1. Sn2Mo (I4/mcm), germanium at the tin position, 1 out of 16: rSCAN electronic DOS in a window of about ±0.4 eV centered on the Fermi energy 0.442 states/eV per atom
2. La2GeI2 (P-3m1): r²SCAN+rVV10 (remark: doubtful) hole effective mass (harmonic mean over directions) 0.931 mₑ
3. SnIrMnTi (F-43m), (110) surface, 4.4 Å thick film: HSE06 (remark: doubtful) largest single-site spin moment (m_max) 4.139 Bohr magnetons
4. PtRh2Ir (P4/mmm): PBEsol volume per atom 14.0 Å³ per atom
5. TlAuS2 (P4/mbm), (100) surface, 3.7 Å thick film: HISS+SOC computed band gap 1.52 eV
6. PdYBa2O6 (Fm-3m), neutral barium interstitial, 40-atom host supercell, chemical potentials taken from the elemental phases: PET-OMat-S (machine-learned potential) formation energy 3.41 eV
7. Ti4Co5Ag (P4/mmm): PBEsol volume per atom 12.7 Å³ per atom
8. Ba2Se3 (P-1), (010) surface, 9.8 Å thick film: HSE06 mean nearest-neighbour distance 2.833 Å, slab thickness d between the centres of the outermost atoms 8.495 Å, shortest interatomic distance 2.425 Å